compound  symmetry  case  theory  remark  result  experiment
IrIn₂  C2/m  -  vdW-DF2  -  ΔHf -0.01 eV per atom  -
Cs₂AgTlCl₅F  I4mm  -  PBEsol  -  maximum phonon frequency at Γ (simulation cell) 313.5 1/cm  -
KLiZrF6  P312  -  PBEsol  -  Voigt–Reuss–Hill shear modulus 12.19 GPa; modulus of elasticity (Hill average) 31.55 GPa; C11 49.55 GPa; C12 22.26 GPa; C13 15.66 GPa  -
trigonal BaSi2  P-3m1  -  HSE03  -  theoretical energy band gap 0.00 eV  BaSi2 (phase not stated): band gap = 1.3 eV (approximate value)
TiVGe  I4/mmm  +1% axial strain in the [100] direction  PBEsol  -  average volume per atom 14.7 Å^3/atom  -
Ti₃Ru  Immm  -  optB86b-vdW  -  average volume per atom 15.4 Å^3/atom  -
Co₂NiGe₂  R3m  under 12 GPa  r2SCAN  -  (V − V0)/V0 -5.771 %  -
CaMgSe₂  Cmcm  -  TM  doubtful  hole eff. mass (directional harmonic avg.) 0.422 m_0  -
Mg₂CdSnTe₄  P2/m  -  BEEF-vdW  -  theoretical energy band gap 0.00 eV  -
BaHfN₂  P4/nmm  -  TPSS  -  average volume per atom 18.0 Å^3/atom  -
BeMgSn2P4  I-42m  -  PET-OMat-S+D3(BJ) (machine-learned potential)  -  Voigt–Reuss–Hill shear modulus 37.42 GPa; modulus of elasticity (Hill average) 95.02 GPa; C11 108.2 GPa; C12 51.80 GPa; C13 52.84 GPa; C33 90.01 GPa  -
LaRu₂Al₂  I4/mmm  -  PBEsol  -  lowest optical phonon frequency at Γ (imaginary shown as negative) 102.2 1/cm  -
SrZnTeO₅  C2/c  -  PET-OMat-S (machine-learned potential)  without LO-TO splitting  top zone-centre optical mode 727 1/cm  -
Sr₂Zn₂Al  Immm  -  HSE06  -  average volume per atom 27.2 Å^3/atom  -
Ga5P4Sb  Imm2  -  GLLB-SC  -  hole eff. mass (directional harmonic avg.) 0.289 m_0  -
Fe₃Ga  Immm  uniaxial [010] strain of +2%, laterally clamped  SCAN  -  density of states within about 0.2 eV of the Fermi energy 0.500 states/eV per atom; average vF 4.551 10⁵ m/s; spin polarisation of the electronic states near the Fermi level -35.15 %; highest spin magnetic moment among all atomic sites 2.651 μB  unstrained Fe3Ga (Fm-3m): ordered moment = 1.5 μB (for Fe, 298 K, site A)
Hf₂SnPtSe₈  P2/m  +1.2% axial strain in the [100] direction  HSE06+D3(BJ)  -  average volume per atom 23.4 Å^3/atom  -
NbRh₂Al  P4/mmm  -  HSE06  without LO-TO splitting  top zone-centre optical mode 348 1/cm  -
Sc₃Al₃PNO₆  Cm  -  WC  doubtful: it includes the strain energy of another functional's geometry  mixing enthalpy with respect to C2/m Sc₃Al₃N₂O₆ and C2/m Sc₃Al₃P₂O₆ 32.15 meV atom⁻¹  -
CuAsTe  Pnma  -  PET-OMat-S (machine-learned potential)  -  average volume per atom 25.3 Å^3/atom  -
Ba2Sr2As2O  I4/mmm  -  PBEsol  without LO-TO splitting  top zone-centre optical mode 317 1/cm  -
ordered Hf₀.₅Ti₁.₅Cu  P4mm  -  r2SCAN+SOC  -  ΔHf -0.12 eV per atom  -
SiBr2Cl  C2/m  at 1.5 GPa  HSE06+D3  -  lowest optical phonon frequency at Γ (imaginary shown as negative) 23.26 1/cm  -
Sn₃PbCl₈  Cm  -  PBEsol  -  polycrystalline longitudinal elastic wave velocity vl 2.674 km s⁻¹; shear sound speed (polycrystalline) 1.393 km s⁻¹; Debye temperature ΘD from the average sound velocity 152.4 K  -